Simulation summary

At the r2SCAN level, a Ga atom (bonded to 5 O; 2.74 Å from the defect) at an O vacancy holding one H (charge +1; as H on metal; the missing O was bonded to 3 In and 1 Zn; nearest metals In at 2.1 Å, In at 2.1 Å, In at 2.5 Å, Zn at 2.7 Å and Ga at 3.1 Å) in amorphous InGaZnO4 (cooled at 3 K/ps) (remark: not checked against measurements; a learned potential made the glass; without the cell's charged background, about 0.2 eV higher per unit of positive charge; with the core hole its sign may differ) shows a Ga 1s binding energy shift in the initial-state approximation, relative to the Ga mean in the pristine film of 0.08 eV and an initial-state Ga 1s core-level shift (CLS) from the same atom's binding energy in the pristine structure of 0.07 eV.